We ran CCSD(T)//ωB97X-D3(BJ) on the gas-phase ion-pair formation e⁻ + GaMe2(tBu) → GaMe(tBu)⁺ + CH3⁻ + e⁻ (remark: not checked against measurements) and found that its thermochemical threshold energy at 0 K is 8.94 eV.

When the gas-phase dissociative ionization e⁻ + GeH3(OSiMe3) → GeH3⁺ + OSiMe3 + 2 e⁻ is calculated with CCSD(T)//ωB97X-D3(BJ) (remark: not checked against measurements), the thermochemical threshold energy at 0 K is 12.51 eV.

We ran ωB97M-V//ωB97X-D3(BJ) on the gas-phase dissociative ionization e⁻ + TiCl4(py) → TiCl4 + pyridine⁺ + 2 e⁻ (py: pyridine) (remark: not checked against measurements) and found that its thermochemical threshold energy at 0 K is 9.77 eV.

When the gas-phase dissociative electron attachment e⁻ + VEt3(OH) → VEt3 + OH⁻ is calculated with ωB97M-V//ωB97X-D3(BJ) (remark: not checked against measurements), the thermochemical threshold energy at 0 K is 2.55 eV.